At the r²SCAN level, a (301̄) slab of monoclinic Sc₂Co₃Al₉ (space group C2/c, monoclinic) (non-spin-polarized) shows a work function of 4.43 eV. At the r²SCAN level, a (0001) slab of hexagonal Sc₂Ta₃Hg₂C₄ (space group P6₃/mmc, hexagonal) shows a work function of 4.31 eV. At the r²SCAN level, a (112̄0) slab of hexagonal TaCo₃ (space group P6₃/mmc, hexagonal) shows a work function of 4.52 eV. According to r²SCAN+rVV10, a (202̄1) slab of hexagonal Na₂Cd (space group P6₃/mmc, hexagonal) has a work function of 2.92 eV. At the r²SCAN level, a (102) slab of tetragonal Zr₂O₃ (space group P4₂/nmc, tetragonal) shows a work function of 3.61 eV. At the r²SCAN level, a (100) slab of tetragonal PrNi₂As₂ (space group P4/nmm, tetragonal) (non-spin-polarized) shows a work function of 4.01 eV. At the r²SCAN level, a (111) slab of tetragonal ZrAl₂Sn (space group I4/mmm, tetragonal) shows a work function of 4.13 eV. At the r²SCAN level, the (12-2) surface of TaPt3 (space group P21/m) shows a work function of 5.08 eV. At the r²SCAN level, a (010) slab of CrB-type ScSi shows a work function of 2.57 eV. According to r²SCAN, a (332) slab of tetragonal Hf₄GaGe (space group I422, tetragonal) has a work function of 4.17 eV. According to r²SCAN, a (221) slab of tetragonal Nb₃Ir (space group P4/mmm, tetragonal) has a work function of 4.33 eV. At the r²SCAN+D4 level, a (0001) slab of trigonal ScAlTe₃Cl (space group P3̄m1, trigonal) shows a work function of 7.22 eV. At the r²SCAN level, a (0001) slab of hexagonal Ni₃Ga₂Ge (space group P6/mmm, hexagonal) (different cut, spin-unpolarized) shows a work function of 4.52 eV. According to r²SCAN, the (110) surface of Cs3W2Si2N8 (space group I-42d) has a work function of 3.99 eV. According to r²SCAN, a (012) slab of orthorhombic WCoP (space group Pnma, orthorhombic) (non-spin-polarized) has a work function of 4.49 eV. At the r²SCAN level, a (0001) slab of rhombohedral CoGaSn (space group R3̄m, rhombohedral) (non-spin-polarized) shows a work function of 4.53 eV. At the r²SCAN level, a (221) slab of CsCl-type ScCo shows a work function of 3.48 eV. According to r²SCAN, the (11-1) surface of Sc5Rh2 (space group C2/c) has a work function of 3.33 eV. According to r²SCAN, the (041) surface of Pt5Cu2Si (space group Pbam) has a work function of 5.35 eV. According to r²SCAN, the (11-20) surface of Sr4Zn3Al3Si17 (space group R3c) has a work function of 3.60 eV. According to r²SCAN, a (321) slab of Cr3Si-type Mo₃Pt has a work function of 4.27 eV. At the r²SCAN+rVV10 level, a (001) slab of orthorhombic NiIn₄ (space group Cmce, orthorhombic) (non-spin-polarized) shows a work function of 4.00 eV. At the r²SCAN+rVV10 level, a (112̄4) slab of hexagonal TbYB₄ (space group P6/mmm, hexagonal) shows a work function of 3.16 eV. According to r²SCAN, a (102̄) slab of monoclinic CoNiSi₂ (space group P2₁, monoclinic) (non-spin-polarized) has a work function of 4.84 eV.